Compound	Symmetry	Theory	Vanadium electric field gradient (Vzz) [×10²¹ V/m²]	EFG asymmetry (V)	V quadrupolar coupling constant CQ (absolute value) [MHz]	Highest NQR transition frequency for V [MHz]	Molybdenum electric field gradient (Vzz) [×10²¹ V/m²]	EFG asymmetry (Mo)
VMoB3	No. 63	DFT-r2SCAN	-1.59	0.04	2.00	0.429	4.87	0.24